First-principles data

- the reaction Al(CH3)3* → Al(CH3)2* + CH3* on Al-terminated RuAl(100) precovered with 2.5 (EtCp) per nm², 1.61 nm² cell: harmonic transition-state theory on optB88-vdW//rev-vdW-DF2 (remark: the same calculation in rev-vdW-DF2 missed its lab check on clean surfaces' barriers; the barrier may be far too high, as the path may not begin at the reactant's lowest pose; the saddle has no imaginary mode on a rigid slab; the layer rearranges into a higher form than its reference, and a lower one may exist; the search may have missed a lower arrangement of the layer; any barrier to entering the layer is left out) base-10 logarithm of the reaction probability per incident gas molecule at 300 °C, if not blocked by the layer -8.6
- gaseous BHBr2, name: dibromoborane: G0W0@ωB97X-D3(BJ)//ωB97X-D3(BJ) (remark: not checked against measurements) E_B of occupied level 7 (numbered from the HOMO, degenerate levels grouped) 24.5 eV, E_B of occupied level 8 (numbered from the HOMO, degenerate levels grouped) 25.3 eV
- amorphous In-Zn oxide (In:Zn = 1:5), O atom (bonded to 1 In and 3 Zn; 2.85 Å from the defect) at an O vacancy (charge 0; the missing O was bonded to 4 Zn; nearest metals Zn at 1.7 Å, Zn at 1.8 Å, Zn at 1.9 Å, Zn at 2.1 Å and Zn at 3.2 Å): DFT (r2SCAN) (remark: such values missed their lab check; a learned potential made the glass; it may ionize in a larger cell) ¹⁷O quadrupolar coupling constant C_Q -2.07 MHz, electric-field-gradient (EFG) asymmetry η 0.57
- Nb segregated at the Σ3 (112)[1-10] symmetric tilt grain boundary in fcc Cu, 0.63 nm² per solute atom: DFT (r2SCAN) (remark: this method missed its lab check) min E_seg vs. substitutional solute in bulk Cu (E_seg < 0: segregation favored) -0.37 eV